DFT results

1. isolated slab with 7 metal-atom layers built from bulk P21/c HfO$_{2}$ in the (001) orientation, bare surfaces: HSE06 on r2SCAN+rVV10 geometries (remark: not checked against measurements; the k-mesh can miss a band edge) ionisation potential averaged over the two faces 8.11 eV, electron affinity χ (two-surface average) 2.85 eV, calculated band gap (counting any surface states) 5.25 eV
2. freestanding (112)-oriented tetragonal ZrO$_{2}$ (P42/nmc) thin film with a thickness of 8 cation layers, orientation given for a 3.6 × 3.6 × 5.2 Å bulk cell, each surface carrying 1 adsorbed NH$_{3}$ per 37 Å²: r2SCAN+rVV10 (remark: the same calculation in HSE06 missed its lab check; it may have no barrier to the lower form; sensitive to the arrangement of H; only metastable; the k-mesh can miss a band edge) depth of the bulk valence band maximum below the higher of the two surface vacuum levels 7.40 eV, E$_{vac}$ − E$_{VBM}$(bulk) on the side with the lower vacuum level 7.27 eV
3. freestanding (11-20)-oriented film of wurtzite AlN (P63mc, 10 cation layers thick), double-sided HCl adsorption, 1 per side per 27 Å² cell: one-shot HSE06 on r2SCAN+rVV10 orbitals and geometries (remark: not checked against measurements; sensitive to the arrangement of H; the k-mesh can miss a band edge) ionisation potential averaged over the two faces 7.69 eV, electron affinity χ (two-surface average) 3.41 eV, calculated band gap (counting any surface states) 4.28 eV
4. freestanding (101)-oriented tetragonal HfO$_{2}$ (P42/nmc) thin film with a thickness of 6 cation layers, indices referred to a 3.6 × 3.6 × 5.2 Å cell, clean surfaces, 1 Mg substituting for Hf and 1 O vacancy per 45 Å² surface cell, dopants in the second cation layer from the surface: one-shot HSE06 on r2SCAN+rVV10 orbitals and geometries (remark: not checked against measurements; the doped film is only metastable; the k-mesh can miss a band edge) ionization energy of the surface near the dopants 7.22 eV, ionization energy at the surface far from the dopants 7.91 eV, electron affinity of the surface near the dopants 1.97 eV, electron affinity E$_{ea}$ of the film face away from the dopants 2.65 eV, calculated band gap (counting any surface states) 5.26 eV
5. slab model of the orthorhombic Pca21 Hf$_{0.5}$Zr$_{0.5}$O$_{2}$ (011) surface (free-standing, 8 cation layers), polar along c, Hf and Zr ordered in alternate layers, after adsorption of 3 HF on each face of the 37 Å² cell: r2SCAN+rVV10 (remark: the same calculation in HSE06 missed its lab check; sensitive to the arrangement of H; the k-mesh can miss a band edge) ionisation energy from the bulk band edge (polarisation's positive face) 6.86 eV, bulk-referenced ionization potential of the negatively polarized surface 8.45 eV
6. substrate-free alpha-Al$_{2}$O$_{3}$ film (R-3c corundum) with (11-20) orientation and 6 layers of cations, indexing cell 4.8 Å × 4.8 Å × 13.0 Å, O-to-NH substitution density of 2 per 36 Å² per side: r2SCAN+rVV10 (remark: not checked against measurements; sensitive to the arrangement of H; the k-mesh can miss a band edge) ionisation potential averaged over the two faces 5.60 eV, electron affinity χ (two-surface average) 1.58 eV, calculated band gap (counting any surface states) 4.02 eV
7. a free-standing (110) film of 4 cation layers cut from rutile (P42/mnm) SnO2, bare: one-shot HSE06 on r2SCAN+rVV10 orbitals and geometries (remark: this method missed its lab check; the k-mesh can miss a band edge) depth of the bulk valence band maximum below the average of the two surface vacuum levels 9.19 eV
8. isolated TiO$_{2}$(112) slab of 6 cation layers cleaved from bulk anatase (I41/amd), 1 O removed per 29 Å² of each surface, with 2 Cl added in place of each: one-shot HSE06 on r2SCAN+rVV10 orbitals and geometries (remark: not checked against measurements; the k-mesh can miss a band edge) ionisation potential averaged over the two faces 8.62 eV
9. a free-standing (-111) film of 6 cation layers cut from monoclinic (P21/c) HfO2, bare, doped with 1 La for Hf and 1 interstitial H per 44 Å² cell, dopants in the outermost cation layer: r2SCAN+rVV10 (remark: not checked against measurements; the k-mesh can miss a band edge) ionization energy of the surface near the dopants 5.46 eV, ionization energy at the surface far from the dopants 6.84 eV, electron affinity of the surface near the dopants 1.29 eV, electron affinity E$_{ea}$ of the film face away from the dopants 2.68 eV, calculated band gap (counting any surface states) 4.17 eV
10. a free-standing (11-20) film of 11 cation layers cut from wurtzite (P63mc) GaN, bare: r2SCAN+rVV10 (remark: the same calculation in HSE06 missed its lab check; the k-mesh can miss a band edge) depth of the bulk valence band maximum below the average of the two surface vacuum levels 6.09 eV